Calculated properties

[r2SCAN] Ti2N [P42/mnm], S trapped at a vacancy of Ti, S next to 5 Ti and 4 N: minimum S-Ti distance = 2.34 angstrom, minimum S-N distance = 2.52 angstrom, S–vacancy distance (vacancy on the nearest ideal Ti site) = 1.35 angstrom